formula; system; functional; remark; result
C-type scandia; Cr(Sc) defect, substitutional site 8a, coordination number 6 with O ligands, mean bond length at the site 2.12 Å; r2SCAN with HSE06 band edges; this method missed its lab check on levels; "zero phonon line (electron capture at charge +1) 3.95 eV; relaxation energy (electron capture at charge +1) 0.90 eV; mean phonon energy (electron capture at charge +1) 76 meV; lower bound on the Huang Rhys factor (electron capture at charge +1) 11.9; classical barrier to nonradiative capture (electron capture at charge +1) 2.57 eV; emission width at 300 K (electron capture at charge +1) 0.65 eV"
monoclinic zirconium dioxide; P(Zr) defect; r2SCAN with HSE06 band edges; this method missed its lab check on levels; "zero phonon line (hole capture at charge -1) 2.80 eV; relaxation energy (hole capture at charge -1) 1.17 eV; mean phonon energy (hole capture at charge -1) 74 meV; lower bound on the Huang Rhys factor (hole capture at charge -1) 15.8; classical barrier to nonradiative capture (hole capture at charge -1) 0.56 eV; emission width at 300 K (hole capture at charge -1) 0.74 eV"